DFT results

Task: estimate the a collision-limit estimate on PBE0-D3(BJ) result for the gas-phase reaction WF5Br → WF5 + Br (remark: not checked against measurements).
Answer: log10 of the upper-bound first-order rate constant (s⁻¹) in the high-pressure limit at 200 °C -9.9, log10 of the upper-bound first-order rate constant (s⁻¹) in the high-pressure limit at 300 °C -5.1 and log10 of the upper-bound first-order rate constant (s⁻¹) in the high-pressure limit at 400 °C -1.8

Task: estimate the r2SCAN ΔSCF result for the nitrogen–vacancy complex (N_O–Va_O) in α-aluminum oxide (charge +1, atom: Al with 4 O at 1.78 to 2.00 Å and 1 N at 1.87 Å, 1.9 Å from the defect) (remark: such values missed their lab check, which had only other elements).
Answer: EB(Al 2p) − EB(Al 2p, perfect crystal) -0.16 eV, initial-state component of the aluminum 2p XPS chemical shift, referenced to the defect-free host -0.08 eV and final-state contribution to the Al 2p core-level shift relative to the perfect crystal -0.08 eV

Q: What does harmonic transition-state theory on r2SCAN+rVV10//rev-vdW-DF2 give for the RhH(PF₃)₄* fragmentation step giving RhH(PF₃)₃* + PF₃* on an Rh(111) slab (remark: the same calculation in rev-vdW-DF2 missed its lab check on barriers; an adsorbed state has a lower form, perhaps behind a barrier; no saddle was found on the path; the slab's lower magnetic state isn't used)?
A: The decadic logarithm of the forward rate coefficient in s⁻¹ at 200 °C is 13.0, the decadic logarithm of the forward rate coefficient in s⁻¹ at 300 °C is 13.1 and the decadic logarithm of the forward rate coefficient in s⁻¹ at 400 °C is 13.1.

Q: What does RPBE//rev-vdW-DF2 give for the reaction H2* → 2 H* on Ru/Si-terminated CsCl-type RuSi(110)?
A: The activation barrier relative to the adsorbed reactant is 0.10 eV and the ETS − E(gas-phase reactant) is -0.03 eV.

Task: estimate the PBEsol on rescaled r2SCAN geometries result for one additional O atom incorporated in an amorphous Ta₅₀C₂₅N₂₅ matrix (one supercell, highest-energy transition state of the easiest percolating path, with Ta atoms at 2.04, 2.08 and 2.09 Å, ZPE not included) (remark: not checked against measurements; for H in metallic glasses such barriers are mostly above the measured ones; a learned potential made the glass).
Answer: Ea,perm (per atom, vs. triplet O₂ gas) -1.22 eV and activation energy for diffusion 2.49 eV

Q: What does r2SCAN give for an O atom (bonded to 4 In; 3.18 Å from the defect) at an O vacancy (charge 0; the missing O was bonded to 3 In; nearest metals In at 1.7 Å, In at 1.8 Å, In at 2.2 Å, In at 3.2 Å and Ga at 3.6 Å) in amorphous phase of In-Ga-Zn-O with 3:1:1 cation stoichiometry (remark: not checked against measurements; a learned potential made the glass; with the core hole its sign may differ)?
A: The O 1s binding energy shift in the initial-state approximation, relative to the O mean in the pristine film is -0.13 eV and the initial-state chemical shift of the O 1s XPS binding energy from the same atom's defect-free value is -0.05 eV.

Task: estimate the RPBE ΔSCF on r2SCAN+rVV10 geometries result for a surface Ir atom (bonded to 9 Ir, and to O of the adsorbate; 0.1 Å above the adsorbate-free surface's top heavy atom; one of 4 alike) beside reacted H2O2 (split into H2O (on Ir) and O (on Ir)) on bare Ir(111) surface (at a coverage of 0.98/nm²) (remark: other products may be lower).
Answer: iridium 4f7/2 electron binding energy below the Fermi level after calibration against a single experimental peak 60.58 eV and Ir 4f7/2 binding energy shift relative to the substrate peak -0.23 eV

Task: estimate the rev-vdW-DF2//r2SCAN+rVV10 result for Sn(NMe2)4 adsorbed on amorphous InGaZnO4 with 6.9 OH per nm² (intact molecule, surface coverage 0.86 nm^-2) (remark: not checked against measurements; one small patch, and a learned potential made the glass; the surface is metastable, as it has a lower form; at best metastable, as a reacted form is lower in r2SCAN+rVV10).
Answer: binding energy to the surface (negative if bound) -1.99 eV

Q: What does CCSD(T)//ωB97X-D3(BJ) give for the gas-phase dissociative ionization e⁻ + PH2I → PH2 + I⁺ + 2 e⁻ (remark: not checked against measurements)?
A: The thermochemical onset at 0 K is 12.31 eV.

Task: estimate the RPBE ΔSCF on r2SCAN+rVV10 geometries result for an O atom (bonded to O, and to Co of the surface) of intact adsorbed O2 on bare Co(0001) surface (at a coverage of 1.19/nm²) (remark: not checked against measurements; at best metastable, as a reacted form is lower).
Answer: O 1s binding energy shift relative to O bonded to 2 H in gas-phase H₂O, with the work function of the adsorbate-free surface added -5.09 eV

Task: estimate the RPBE result for Co-for-Al substitution at the CSL interface of RuAl(110) and TiN(111) (Ti-terminated) (one solute per 1.64 nm² of interface, lattice-matched at 13:21 surface cells with a 11.3° twist, mismatch strain of 1.7% and -1.2% taken up by TiN) (remark: the same calculation in r2SCAN missed its lab check; an idealized interface, with no sites tried inside the TiN; the conductor would break within itself first).
Answer: ΔW_sep per solute atom (Rice-Wang), solute on the RuAl fracture surface, negative for embrittlement 0.39 eV

Task: estimate the RPBE//rev-vdW-DF2 result for the reaction NiCp2(g) + 2 SiH3Cl(g) → NiSi(s) + 2 CpH(g) + SiCl2(g) + 2 H2(g) (remark: this method missed its lab check, putting depositions too far uphill).
Answer: ΔE_rxn (electronic) -0.61 eV, reaction free energy at 200 °C with each gas at 1 bar -1.80 eV, reaction free energy at 300 °C with each gas at 1 bar -2.05 eV and reaction free energy at 400 °C with each gas at 1 bar -2.29 eV

Q: What does r2SCAN give for Ba-doped antipolar orthorhombic Pbca ZrO₂ with 3.12% Ba on the cation sites and 1.56% charge-compensating O vacancies on the O sites (epitaxially strained to the (001) plane of the polar phase at 0% biaxial strain, in its own lowest-energy orientation, single Zr₃₁BaO₆₃ SQS) (remark: not checked against measurements)?
A: The energy relative to the polar o-phase (Pca2_1) film is -10.1 meV per formula unit.

Q: What does r2SCAN + Boltzmann transport with a constant relaxation time give for the niobium nitride Nb₄N₅ (I4/m, No. 87) (cell and coordinates from the r²SCAN meta-GGA) (remark: this method missed its lab check on Hall coefficients for a constant mean free path; so anisotropic that a polycrystal's value can lie far from the mean)?
A: The weak-field ordinary Hall coefficient at 295 K with the magnetic field along the a axis is -1.41 ×10⁻¹⁰ m³/C, the weak-field ordinary Hall constant at 295 K for a c-axis field (positive if hole-like) is -6.45 ×10⁻¹⁰ m³/C and the 295 K ordinary Hall coeff. (low field, avg. over directions, − for electrons, + for holes) is -3.09 ×10⁻¹⁰ m³/C.

Q: What does r2SCAN+rVV10 with HSE06 band edges give for hydrogen on the selenium site in monoclinic arsenic selenide (occupying 4e with 2 As neighbours at an average 2.41 Å) (remark: this method missed its lab check)?
A: The most positive stable charge is 1 e and the lowest charge state that is stable is -1 e.

Task: estimate the ωB97X-D3(BJ) result for gaseous CHF2CHF2 (name: 1,1,2,2-tetrafluoroethane).
Answer: charge on each fluorine atom by Hirshfeld partitioning -0.09 e and net Hirshfeld charge on each CH fragment 0.17 e

Q: What does rev-vdW-DF2 on r2SCAN+rVV10 geometries give for the reaction Si-H + H2O → Si-OH + H2 of one molecule with one Si-H bond in hydrogenated amorphous silicon, with 10% H (modelled as H12Si108) (lowest found in a search over such bonds) (remark: the same calculation in r2SCAN+rVV10 missed its lab check on reaction energies; a learned potential made the glass; some cells of the glass have a lower form)?
A: The final-state energy relative to the free reactant molecule and pristine glass (by-product in the gas phase, negative if exoergic) is -0.74 eV.

Task: estimate the optB88-vdW//r2SCAN+rVV10 result for the reaction Ru(tmm)(CO)3 → C7H5O3Ru* + H* (by C-H scission, and then H2O leaves to the gas; Ru(tmm)(CO)3 = tricarbonyl(trimethylenemethane)ruthenium) at a full inhibitor layer of acetylacetone (enol) (bound by Hacac + OH* → C5H7O2* + H2O; 2.8 per nm²), less one molecule per cell, on model of the native oxide film on cobalt, wurtzite CoO(0001) with bridging OH at a surface density of 5.7 nm⁻² (lateral cell area: 1.40 nm²) (remark: not checked against measurements; an unconfirmed saddle; other bonds change too; this method nearly closes the oxide's gap).
Answer: ETS − E(separated reactants) -0.05 eV, surface reaction barrier starting from the adsorbed state 0.74 eV and change in transition-state energy on inhibition, inhibited minus uninhibited, most favourable site on each surface -0.25 eV

Q: What does HSE06 ΔSCF on r2SCAN geometries give for B on Si's site next to F on O's site in Si2N2O (Cmc21) (charge 0, atom: B with 3 N at 1.48 to 1.49 Å, part of the defect) (remark: such values missed their lab check, which had only other elements)?
A: The B 1s core-level shift with respect to B_Si in the -1 charge state is 0.35 eV.

Task: estimate the ωB97X-D3(BJ) result for gaseous MoO2I⁻ (triplet, anion of: iododioxomolybdenum).
Answer: Hirshfeld charge on Mo 0.45 e, charge on each oxygen atom by Hirshfeld partitioning -0.52 e, Hirshfeld charge on I -0.42 e, Hirshfeld spin population on the Mo atom 1.78, Hirshfeld atomic spin population of each O 0.05 and Hirshfeld spin population on the I atom 0.11

Q: What does scalar-relativistic r2SCAN give for a two-atom system of uncharged He and Xe in free space (lowest electronic state found, unrestricted calculation)?
A: The difference between the numbers of majority- and minority-spin electrons at 2.2 Å is 0.00, the difference between the numbers of majority- and minority-spin electrons at 2.4 Å is 0.00, the difference between the numbers of majority- and minority-spin electrons at 2.6 Å is 0.00, the difference between the numbers of majority- and minority-spin electrons at 2.8 Å is 0.00, the difference between the numbers of majority- and minority-spin electrons at 3 Å is 0.00 and the difference between the numbers of majority- and minority-spin electrons at 3.25 Å is 0.00.

Task: estimate the optB88-vdW//PBE0-D3(BJ) result for the gas-phase reaction AlH2Cp → AlH + CpH (remark: the same calculation in ωB97M-V missed its lab check on main-group barriers; the saddle lies below the separated products; a bond opens before this saddle, over an unknown barrier).
Answer: single-step activation enthalpy at 298 K 185.8 kJ mol⁻¹

Q: What does r2SCAN give for an O atom (bonded to 1 Ga and 3 Zn; 3.69 Å from the defect) at an O vacancy holding one H (charge +1; as H on metal; the missing O was bonded to 4 Zn; nearest metals Zn at 1.8 Å, Zn at 1.9 Å, Zn at 1.9 Å, Zn at 2.7 Å and Ga at 3.8 Å) in amorphous Ga-Zn mixed oxide with a molar Ga-to-Zn ratio of 1:5 (remark: not checked against measurements; a learned potential made the glass; without the cell's charged background, about 0.2 eV higher per unit of positive charge; with the core hole its sign may differ)?
A: The O 1s binding energy shift in the initial-state approximation, relative to the O mean in the pristine film is 0.45 eV and the initial-state chemical shift of the O 1s XPS binding energy from the same atom's defect-free value is -0.02 eV.

Q: What does a mean-field microkinetic model on r2SCAN+rVV10//rev-vdW-DF2 (worse than guessing on published processes) give for the EBCHDRu–purge–HCOOH–purge sequence for thermal ALD of Ru on a Ru(10-15) substrate (doses: 10 Pa for 2 s then 100 Pa for 10 s, with 5 s purges, PhEt: ethylbenzene, chd: 1,3-cyclohexadiene) (remark: this model missed its lab check; every site acts as a step edge in the model; the precursor already loosens a ligand as it lands; the model has no sink for the precursor's carbon, so any that stays limits growth; no sign that the precursor is stable; the window has gaps; near this end, growth that counts as self-limited may still rise with the dose)?
A: The upper edge of the ALD window within the scanned range of 50 to 400 °C is 275 °C.